Simulation summary

* the gas-phase silylation ReCl5 + Si2H6 → Re(SiH3)Cl4 + SiH3Cl: PBE0-D3(BJ)//ωB97X-D3(BJ) (ωB97X-V for some structures) (remark: not checked against measurements; a lower saddle may exist; part of the path wasn't followed, so the barrier may be higher; strong spin-orbit coupling is left out) transition-state enthalpy at 298 K relative to the separated reactants, triplet path 66.2 kJ mol⁻¹
* the gas-phase reaction CoCp(CO)2 + Si(OCH3)(OSiH3)3 → Co(CH3O)(CO)2 + Si(OSiH3)3(cyclo[CHCHCHCHCH]), second reactant: a molecular model of a methoxy group; surface modeled: silica: PBE0-D3(BJ)//ωB97X-D3(BJ) (remark: not checked against measurements) TS enthalpy at 298 K relative to separated reactants (singlet pathway, step 1 of 2) 182.6 kJ mol⁻¹
* silylation Pt(acac)2 + SiH2Cl2 → Pt(SiHCl2)(acac) + acacH in the gas phase, Hacac: acetylacetone (enol), acac: acetylacetonate: PBE0-D3(BJ)//ωB97X-D3(BJ) (remark: not checked against measurements) TS enthalpy at 298 K relative to separated reactants (singlet pathway, step 1 of 2) 94.2 kJ mol⁻¹
* vapor-phase conversion of SiH2I2 and In(CH3)3 into SiHI2CH3 and InH(CH3)2 by exchange of ligands: PBE0-D3(BJ)//ωB97X-D3(BJ) (remark: not checked against measurements; part of the path wasn't followed, so the barrier may be higher) Δ‡H at 298 K referenced to the separated reactants (singlet reaction path) 61.0 kJ mol⁻¹
* reaction of W(NH2)3Cl3 with NH3 to form W(NH2)4Cl2 and HCl in the gas phase: ωB97M-V//ωB97X-D3(BJ) (remark: this method missed its lab check on activation energies) TS enthalpy at 298 K relative to separated reactants (singlet pathway, step 2 of 2) 25.1 kJ mol⁻¹
* vapor-phase conversion of B(CH2CH3)2(CH3) and Zn(C2H5)2 into B(CH2CH3)3 and Zn(C2H5)(CH3) by exchange of ligands: ωB97M-V//ωB97X-D3(BJ) (remark: not checked against measurements) TS enthalpy at 298 K relative to separated reactants (singlet pathway, step 2 of 2) 3.6 kJ mol⁻¹
* vapor-phase conversion of Rh(CH2CHCH2)(CO)2 and GeH4 into RhH(CO)2 and GeH3CH2CHCH2 by exchange of ligands: ωB97M-V//ωB97X-D3(BJ) (remark: not checked against measurements) TS enthalpy at 298 K relative to separated reactants (singlet pathway, step 2 of 2) 62.7 kJ mol⁻¹
* gas-phase oxygen atom transfer reaction CuI + N2O → CuOI + N2: CCSD(T)//ωB97X-D3(BJ) (remark: the same calculation in ωB97M-V missed its lab check on activation energies; a large T1 diagnostic; a far lower saddle may exist; its basis overbinds saddles with such heavy atoms, so the barrier is probably too low) relative enthalpy of the triplet transition state for step 2 of 2 at 298 K (separated reactants = 0) 142.3 kJ mol⁻¹
* vapor-phase conversion of RuH2Cl2 and SiH4 into RuH3Cl and SiH3Cl by exchange of ligands: PBE0-D3(BJ)//ωB97X-D3(BJ) (remark: not checked against measurements; DFT didn't confirm the whole path) TS enthalpy at 298 K relative to separated reactants (singlet pathway, step 2 of 2) 15.0 kJ mol⁻¹
* the gas-phase protolysis SiH2INH2 + NH3 → SiH2(NH2)2 + HI: PBE0-D3(BJ)//ωB97X-D3(BJ) (remark: the same calculation in ωB97M-V missed its lab check on activation energies; a lower saddle may exist) TS enthalpy at 298 K relative to separated reactants (singlet pathway, step 1 of 2) 29.2 kJ mol⁻¹
* gas-phase reaction Hf(CH3O)(MeCp)2(CH3) + cyclo[CH2SiH2CH2SiH2] → Hf(CH2SiH2CH2SiH2OCH3)(MeCp)2(CH3), second reactant: a molecular model of a carbosilane ring of two Si; surface modeled: a low-k organosilicate: ωB97M-V//ωB97X-D3(BJ) (remark: not checked against measurements; part of the path wasn't followed, so the barrier may be higher) Δ‡H at 298 K referenced to the separated reactants (singlet reaction path) 68.8 kJ mol⁻¹
* gas-phase ligand exchange PtH(MeCp)(CH3)2 + AlH3 → PtH2(MeCp)(CH3) + AlH2(CH3): r2SCAN-D4//ωB97X-D3(BJ) (remark: not checked against measurements) TS enthalpy at 298 K relative to separated reactants (singlet pathway, step 2 of 2) -45.1 kJ mol⁻¹
* formation of MoO2(GeH2Cl)Cl from MoO2Cl2 and GeH2 via gas-phase insertion: PW6B95-D3(BJ)//ωB97X-D3(BJ) (remark: the same calculation in ωB97M-V missed its lab check on activation energies) TS enthalpy at 298 K relative to separated reactants (singlet pathway, step 2 of 2) -130.4 kJ mol⁻¹
* gas-phase oxidative addition Rh(EtCp)(CO) + CH4 → RhH(EtCp)(CH3)(CO): r2SCAN-D4//ωB97X-D3(BJ) (remark: the same calculation in ωB97M-V missed its lab check on activation energies) TS enthalpy at 298 K relative to separated reactants (singlet pathway, step 2 of 2) -39.1 kJ mol⁻¹
* gas-phase silylation Ni(dmap)2 + SiH2Cl2 → Ni(SiHCl2)(dmap) + Hdmap, Hdmap: 1-dimethylamino-2-propanol, dmap: 1-dimethylamino-2-propoxide: ωB97M-V//ωB97X-D3(BJ) (remark: not checked against measurements) relative enthalpy of the triplet transition state for step 2 of 2 at 298 K (separated reactants = 0) 47.9 kJ mol⁻¹
* vapor-phase conversion of BBr3 and AlI3 into BBr2I and AlBrI2 by exchange of ligands: ωB97M-V//ωB97X-D3(BJ) (remark: not checked against measurements) TS enthalpy at 298 K relative to separated reactants (singlet pathway, step 2 of 2) -16.6 kJ mol⁻¹
* gas-phase oxidative addition Ir(C2H4)Cp + CH4 → IrH(C2H4)(CH3)Cp: PW6B95-D3(BJ)//ωB97X-D3(BJ) (remark: the same calculation in ωB97M-V missed its lab check on activation energies) TS enthalpy at 298 K relative to separated reactants (singlet pathway, step 2 of 2) -20.1 kJ mol⁻¹
* gas-phase protolysis Ru(CH3)Cp(CO)2 + HBr → RuCpBr(CO)2 + CH4: ωB97M-V//ωB97X-D3(BJ) (remark: this method missed its lab check on activation energies) TS enthalpy at 298 K relative to separated reactants (singlet pathway, step 2 of 2) 44.5 kJ mol⁻¹
* vapor-phase conversion of WOF4 and Al(C2H5)3 into WO(C2H5)F3 and Al(C2H5)2F by exchange of ligands: ωB97M-V//ωB97X-D3(BJ) (remark: not checked against measurements) TS enthalpy at 298 K relative to separated reactants (singlet pathway, step 2 of 2) -59.8 kJ mol⁻¹
* gas-phase ligand exchange Hf(N(CH3)2)3Cp + BH3 → HfH(N(CH3)2)2Cp + BH2N(CH3)2: r2SCAN-D4//ωB97X-D3(BJ) (remark: not checked against measurements) TS enthalpy at 298 K relative to separated reactants (singlet pathway, step 2 of 2) -130.4 kJ mol⁻¹
* gas-phase reaction MoH2Cp2 + Si(CH3)(OSiH3)3 → MoH2(CH3)Cp + Si(OSiH3)3(cyclo[CHCHCHCHCH]), second reactant: a molecular model of a methyl; surface modeled: a low-k organosilicate: PBE0-D3(BJ)//ωB97X-D3(BJ) (remark: not checked against measurements) TS enthalpy at 298 K relative to separated reactants (singlet pathway, step 1 of 2) 314.9 kJ mol⁻¹
* the gas-phase ligand exchange AlF3 + BBr3 → AlBrF2 + BBr2F: CCSD(T)//ωB97X-D3(BJ) (remark: not checked against measurements; its basis overbinds saddles with such heavy atoms, so the barrier is probably too low) TS enthalpy at 298 K relative to separated reactants (singlet pathway, step 2 of 2) -66.0 kJ mol⁻¹
* vapor-phase conversion of RhCl3 and BBr3 into RhBrCl2 and BBr2Cl by exchange of ligands: PBE0-D3(BJ)//ωB97X-D3(BJ) (remark: not checked against measurements; a ground state's spin is unsure; a lower saddle may exist) TS enthalpy at 298 K relative to separated reactants (singlet pathway, step 2 of 2) -94.8 kJ mol⁻¹
* vapor-phase conversion of HfCl4 and BBr3 into HfBrCl3 and BBr2Cl by exchange of ligands: CCSD(T)//ωB97X-D3(BJ) (remark: not checked against measurements; its basis overbinds saddles with such heavy atoms, so the barrier is probably too low) TS enthalpy at 298 K relative to separated reactants (singlet pathway, step 1 of 2) 7.8 kJ mol⁻¹